DFT results

Calculations on SnNiTi2 in Ama2 with PBE yield a DOS at the Fermi level of 0.913 states/eV per atom. With LAK, we obtain for a 2D form of C in R-3m (3 layers) (remark: doubtful: the gap is so narrow that the bands may be crossed or inverted) a calculated smallest direct gap of 0.016 eV. When bulk C (diamond) is measured, the smallest direct gap is 7.3 eV (E0' transition). Calculations on the (010) surface of Ga2AlPAs2 in Imm2 (6.0 Å film) with PBEsol (remark: doubtful: it includes the strain energy of another functional's geometry) yield a specific surface energy of 0.82 J/m2. Calculations on the (10-10) surface of R8 Ge (3.6 Å film, hydrogen-capped) with PET-OMat-S (machine-learned potential) yield a surface energy γ relative to the bulk crystal and gas-phase H2 of 0.185 J/m2. With WC, we obtain for CuPt in P4/mmm (remark: doubtful: it includes the strain energy of another functional's geometry) a mixing enthalpy (reference states: Pt and Cu, both in space group Fm-3m) of -101.7 meV per atom. With PBEsol, we obtain for a neutral H interstitial defect in ordered Mg0.75Zn0.25O in R-3m (32-atom cell) (remark: doubtful) a net spin magnetic moment per cell of 0.124 μB and a maximum spin magnetic moment on a single atom of 0.018 μB. Calculations on the (11-20) surface of AlScAs2 in R-3m (5.7 Å film) with optB86b-vdW yield a work function of 4.29 eV. Calculations on the (11-20) surface of AlInAsSb in R3m (4.4 Å film) with PBE yield an EA of 3.68 eV. Calculations on the (101) surface of CaFe2P2 in I4/mmm (7.1 Å film) with vdW-DF (remark: doubtful) yield a density of states within about 0.2 eV of the Fermi energy of 1.083 states/eV per atom. With MACE-MPA-0+D3(BJ) (machine-learned potential), we obtain for Au2K2GeSe4 in Fddd a heat of formation of -0.62 eV/atom. Calculations on Sn4Sr3BaO12 in P-42m with PBEsol (remark: doubtful: it includes the strain energy of another functional's geometry) yield a heat of formation of -2.35 eV/atom. With r2SCAN, we obtain for a neutral Hf vacancy in MoSi2-type Pd2Hf (under +2.4% of biaxial strain in the (001) plane, 27-atom cell, Pd-rich) (remark: doubtful: it includes the strain energy of another functional's geometry) a formation energy E_f of 2.38 eV. Calculations on a film, in (11-20) orientation, of TiWC2 (about 8 Å thick ({110} on the underlying cubic axes), with Nb for the outermost Ti) with PBEsol yield a density of states within about 0.2 eV of the Fermi energy of 0.560 states/eV per atom. Calculations on Ga substituting for Ge in A15 Mo3Ge (25% Ga) with r2SCAN yield an a-axis length of 4.941 Å, a ⟨dNN⟩ (dopant site, 12-fold coordination) of 2.763 Å and a relative change in mean atomic volume of 0.024 %. Calculations on As substituting for Te (site 2 of 3) in Pb6SeTe5 in P-1 (1 in 10) with PET-OMat-S (machine-learned potential) yield a substitutional energy of 1.05 eV. With PBE, we obtain for Mo6Ti in P-1 a density of states within about 0.4 eV of the Fermi energy of 0.634 states/eV per atom. With r²SCAN+D3(BJ)-ATM, we obtain for the (11-20) surface of ScTe2Sb3Se in R3m (4.2 Å film) a work function of 4.59 eV. Calculations on Al substituting for Si in PbSiAs2 in R3m (under -1.5% of biaxial strain in the (0001) plane (on the ordered crystal's own axes), 1 in 7) with PBE+D3(BJ) (remark: doubtful) yield a cell length c of 26.24 Å and a relative change in mean atomic volume of 0.439 %. With PBE, we obtain for Al3BAs4 in P-43m an isotropic aggregate VP of 6.054 km s⁻¹, a shear sound speed (polycrystalline) of 3.546 km s⁻¹ and a Debye temperature (elastic) of 424.5 K. Calculations on B substituting for N in ZrHf2CN in R3m (1 in 7) with LAK (remark: doubtful: the average over energy may be far from the value at the Fermi level itself, and can even change the other way) yield a density of states within about 0.4 eV of the Fermi energy of 0.450 states/eV per atom. With PET-OMAD-S (machine-learned potential), we obtain for Co3LiNa2O6 in C2/m a K0 of 142 GPa. Calculations on Zr substituting for Y in CaY2Se4 in I41/amd (1 in 8) with PBE yield an a-axis length of 8.477 Å, a cell length c of 11.92 Å, a ⟨dNN⟩ (dopant site, 6-fold coordination) of 2.763 Å and a relative change in mean atomic volume of -1.479 %. Calculations on neutral Sn on the Se site in Pt2SnSe6 in R-3 (36-atom cell, from the pure elements) with optB88-vdW (remark: doubtful: it includes the strain energy of another functional's geometry) yield a formation energy E_f of 0.84 eV. Calculations on ordered Bi2Se0.5S2.5 in P21/m with r2SCAN yield a V/N of 26.6 Å³/atom. With r2SCAN, we obtain for the (100) surface of In2CuAgS4 in I-4 (11.2 Å film) a VBM depth below vacuum of 5.25 eV. Calculations on the (0001) surface of hcp Cu in P63/mmc (10.6 Å film) with revPBE yield a density of states within about 0.2 eV of the Fermi energy of 0.342 states/eV per atom. Calculations on the (100) surface of Pb5SeTe4 in C2/m (19.8 Å film) with vdW-DF-cx yield an EA of 3.97 eV. Calculations on VHfO4 in Cmmm with r2SCAN yield a net magnetic moment μ of 0.17 μB/atom. With PBE+D3, we obtain for the (110) surface of CuSe in F-43m (5.7 Å film) a density of states within about 0.2 eV of the Fermi energy of 1.249 states/eV per atom. Calculations on the (11-20) surface of ordered NiS0.5Se0.5 in P-6m2 (7.0 Å film) with PBEsol yield a density of states within about 0.2 eV of the Fermi energy of 1.081 states/eV per atom. Calculations on the (010) surface of CdMg2O3 in Immm (6.7 Å film) with PBEsol yield a specific surface energy of 0.75 J/m2. Calculations on a 2D form of Mo3Se2S4 with PBEsol (remark: doubtful: it includes the strain energy of another functional's geometry) yield a mixing enthalpy ΔH_mix with respect to MoSe2 and MoS2 in the same 2D structure of -3.414 meV per atom.